Crystal; Space group; System; Method; Remark; Result
cubic CoAl; Pm3̄m; (100) biaxial tension, equal in-plane strains, zero out-of-plane normal stress; r2SCAN; "run without spin, though a magnetic state lies lower at the highest stress; past the first instability in r2SCAN"; "through-thickness strain at 6% equibiaxial strain -3.3 %; through-thickness strain at 8% equibiaxial strain -4.1 %; through-thickness strain at 10% equibiaxial strain -4.9 %; through-thickness strain at 12% equibiaxial strain -5.6 %; through-thickness strain at 14% equibiaxial strain -6.3 %; through-thickness strain at 16% equibiaxial strain -6.8 %"
Ti2AlC; P63/mmc; MAX-phase structure, in shear on (10-10) along [-12-10], other stresses relaxed; r2SCAN; -; "strain along the plane normal under 1.4% shear 0.0 %; strain along the plane normal under 3.5% shear 0.1 %; strain along the plane normal under 7% shear 0.3 %; strain along the plane normal under 10.5% shear 0.7 %; strain along the plane normal under 14% shear 1.3 %; strain along the plane normal under 17.5% shear 1.9 %"
cubic CdTe; F4̄3m; (100) biaxial tension, equal in-plane strains, zero out-of-plane normal stress; r2SCAN; -; "through-thickness strain at 12% equibiaxial strain -18.6 %; through-thickness strain at 14% equibiaxial strain -21.8 %; through-thickness strain at 16% equibiaxial strain -24.8 %; through-thickness strain at 18% equibiaxial strain -27.3 %"
cubic VN; Fm3̄m; fully relaxed (111)[112̄] shear deformation; r2SCAN; in r2SCAN the structure is unstable, or nearly so, even before it's strained; "strain along the plane normal under 42% shear 13.2 %; strain along the plane normal under 45.5% shear 15.0 %; strain along the plane normal under 49% shear 16.9 %; strain along the plane normal under 52.5% shear 19.0 %; strain along the plane normal under 56% shear 21.5 %; strain along the plane normal under 59.5% shear 24.2 %"
TiAl; P4/mmm; L10 structure, in shear on (110) along [1-10], other stresses relaxed; r2SCAN; run without spin, though a magnetic state lies lower at the highest stress; "strain along the plane normal under 1.4% shear 0.0 %; strain along the plane normal under 3.5% shear -0.1 %; strain along the plane normal under 7% shear -0.4 %; strain along the plane normal under 10.5% shear -0.8 %; strain along the plane normal under 14% shear -1.2 %; strain along the plane normal under 17.5% shear -1.7 %"
cubic InAs; F4̄3m; sheared along [112̄] on the (111) plane with hydrostatic pressure held at 8 GPa, remaining stresses relaxed, stress and strain referenced to the hydrostatically compressed crystal; r2SCAN; -; "strain along the plane normal under 1.4% shear 0.0 %; strain along the plane normal under 3.5% shear 0.0 %; strain along the plane normal under 7% shear 0.0 %; strain along the plane normal under 10.5% shear 0.0 %; strain along the plane normal under 14% shear -0.1 %; strain along the plane normal under 17.5% shear -0.3 %"
tetragonal SiO₂; P4₁2₁2; α-cristobalite, shear on (010) along [100], other stresses relaxed; r2SCAN; -; "strain along the plane normal under 1.4% shear 0.0 %; strain along the plane normal under 3.5% shear -0.1 %; strain along the plane normal under 7% shear -0.3 %; strain along the plane normal under 10.5% shear -0.6 %; strain along the plane normal under 14% shear -1.1 %; strain along the plane normal under 17.5% shear -1.8 %"
cubic BeSe; F4̄3m; fully relaxed (111)[1̄1̄2] shear deformation; r2SCAN; -; "strain along the plane normal under 21% shear 2.2 %; strain along the plane normal under 24.5% shear 3.1 %; strain along the plane normal under 28% shear 4.5 %; strain along the plane normal under 29.8% shear 5.5 %; strain along the plane normal under 30.6% shear 6.1 %; strain along the plane normal under 31.5% shear 7.6 %"
MgAl2O4; Fd-3m; spinel structure, in shear on (111) along [11-2], other stresses relaxed; r2SCAN; -; "strain along the plane normal under 1.4% shear 0.0 %; strain along the plane normal under 3.5% shear 0.0 %; strain along the plane normal under 7% shear 0.0 %; strain along the plane normal under 10.5% shear 0.0 %; strain along the plane normal under 14% shear -0.1 %; strain along the plane normal under 17.5% shear -0.3 %"